Q: What does scalar-relativistic ωB97M-V give for the isolated neutral Cl–Sr diatomic system (lowest electronic state found, relative to the separated-atom limit) (remark: not checked against measurements)?
A: The interaction energy at a separation of 0.2 Å is 11752.8 eV, the interaction energy at a separation of 0.25 Å is 7193.1 eV, the interaction energy at a separation of 0.3 Å is 4696.9 eV, the interaction energy at a separation of 0.35 Å is 3251.4 eV, the interaction energy at a separation of 0.4 Å is 2350.4 eV and the interaction energy at a separation of 0.45 Å is 1703.2 eV.

Q: What does scalar-relativistic r2SCAN give for the isolated neutral Se–Hg diatomic system (lowest electronic state found, relative to the separated-atom limit) (remark: not checked against measurements)?
A: The interaction energy at a separation of 0.35 Å is 9329.1 eV, the interaction energy at a separation of 0.4 Å is 6434.5 eV, the interaction energy at a separation of 0.45 Å is 4544.3 eV, the interaction energy at a separation of 0.5 Å is 3237.3 eV, the interaction energy at a separation of 0.6 Å is 1716.8 eV and the interaction energy at a separation of 0.7 Å is 985.9 eV.

Task: estimate the scalar-relativistic ωB97M-V result for the isolated neutral Fe–Mo diatomic system (lowest electronic state found, relative to the separated-atom limit) (remark: not checked against measurements).
Answer: interaction energy at a separation of 1.2 Å 32.64 eV, interaction energy at a separation of 1.3 Å 17.99 eV, interaction energy at a separation of 1.4 Å 9.580 eV, interaction energy at a separation of 1.5 Å 5.009 eV, interaction energy at a separation of 1.6 Å 2.739 eV and interaction energy at a separation of 1.8 Å 1.142 eV

Task: estimate the scalar-relativistic PBE0 result for the isolated neutral Sr–Ta diatomic system (lowest electronic state found, relative to the separated-atom limit) (remark: not checked against measurements; lacks spin-orbit coupling, which matters here).
Answer: interaction energy at a separation of 1.8 Å 7.520 eV, interaction energy at a separation of 2 Å 3.052 eV, interaction energy at a separation of 2.2 Å 1.049 eV, interaction energy at a separation of 2.4 Å 0.086 eV and interaction energy at a separation of 2.6 Å -0.351 eV